Computed values

Q: What does revPBE give for the (110) surface of MnCo2Pd [P4mm] (7.8 Å film)?
A: The WF is 4.4 eV.

Q: What does DFT (PBEsol) give for the (11-20) face of VReB4 [No. 187] (4.3 Å slab)?
A: The WF is 4.8 eV.